Simulation summary

We ran HSE06-D3(BJ)//r2SCAN+rVV10 on the reaction O-H* + GaEt3 → O-GaEt2* + C2H6 (first ligand exchange) on monoclinic HfO2(-111) ALD starting surface with 2.3 terminal hydroxyls and 2.3 bridging hydroxyls (OH) per nm² (surface cell area 1.31 nm²) (remark: not checked against measurements; includes a rearrangement after desorption; other bonds change too) and found that its desorption energy of the gaseous product is -0.68 eV.